thermal ALD of NiSi on Ni/Si-terminated NiSi(111) from NiCp(NO), then SiHCl3, then H2, doses: 10 Pa for 2 s then 100 Pa for 10 s then 100 Pa for 10 s, with 5 s purges
functional: a mean-field microkinetic model on rev-vdW-DF2 (worse than guessing on published processes)
remark: this model missed its lab check; the model has no sink for the precursor's carbon, so any that stays limits growth; saturation is unsure, as dense layers rebuild the surface; no growth of NiSi, with solid C favoured; that may be false, as this functional puts deposition too far uphill; not yet steady
net per-cycle Ni growth at 200 °C: 0.058 atoms/nm²
net per-cycle Si growth at 200 °C: 0.00 atoms/nm²

thermal ALD of Ni2Si on Ni-terminated δ-Ni2Si(100) (axes b < a < c) from NiCl2, then SiCl4, then H2, doses: 10 Pa for 2 s then 100 Pa for 10 s then 100 Pa for 10 s, with 5 s purges
functional: a mean-field microkinetic model on rev-vdW-DF2 (worse than guessing on published processes)
remark: this model missed its lab check; growth from the precursor alone may be false; by-products leave only because the model's crowding weakens their binding; unlimited, CVD-like growth from an endless supply of gas, off the film's composition, with solid NiCl2 favoured; growth may be false, as a reactant would probably just condense
net per-cycle Ni growth at 200 °C: 2.2 atoms/nm²
net per-cycle Si growth at 200 °C: 0.092 atoms/nm²

thermally activated (plasma-free) ALD of NiSi2 on NiSi2(111) with Si termination, half-cycles in the order NiCl2, SiH4, doses: 10 Pa for 2 s then 100 Pa for 10 s, with 5 s purges
functional: a mean-field microkinetic model on optB88-vdW//rev-vdW-DF2 (worse than guessing on published processes)
remark: this model missed its lab check; growth from the precursor alone may be false; some by-products' volatility is assumed; saturation is unsure, as dense layers rebuild the surface; self-limited growth, off the film's composition; the amount may depend on the film's assumed reach
net per-cycle Ni growth at 400 °C: 12 atoms/nm²
net per-cycle Si growth at 400 °C: 5.8 atoms/nm²